DFT results

bare Mo(110) surface, surface Mo atom (bonded to 10 Mo, and to W and Cl of the adsorbate; level with the adsorbate-free surface's top heavy atom) beside reacted WCl6 (split into Cl2W (on Mo) and 4 × Cl (on Mo)), adsorption density 0.89 nm⁻² | PBEsol ΔSCF on r2SCAN+rVV10 geometries (remark: its lab check passed, but had no case like this; other products may be lower) | binding energy of the Mo 3d5/2 photoemission line (zero at the Fermi level, calibrated using one measured line): 227.72 eV | Mo 3d5/2 relative binding energy (substrate line set to zero): -0.17 eV